First-principles data

crystal, symmetry, functional, a-axis lattice constant [Å], lattice parameter b [Å], c-axis lattice parameter [Å], theoretical density [g/cm³], average nearest-neighbor distance [Å], conventional unit cell angle β [deg]
In4PAs2Sb, Pm, GGA-PBE, 7.650, 4.413, 7.659, 5.191, 2.662, 109.5